Simulation summary

Compound, Functional, Remark, log₁₀ of the rate coefficient in cm³ molecule⁻¹ s⁻¹ at 100 °C in the high-pressure limit, log₁₀ of the rate coefficient in cm³ molecule⁻¹ s⁻¹ at 200 °C in the high-pressure limit, log₁₀ of the rate coefficient in cm³ molecule⁻¹ s⁻¹ at 300 °C in the high-pressure limit, log₁₀ of the rate coefficient in cm³ molecule⁻¹ s⁻¹ at 400 °C in the high-pressure limit
the gas-phase protolysis SiH(CH3)3 + N2H4 → Si(CH3)3(NHNH2) + H2, transition-state theory with Eckart tunneling on CCSD(T)//ωB97X-D3(BJ), the same calculation in ωB97M-V missed its lab check on rates, -38.1, -33.1, -29.7, -27.4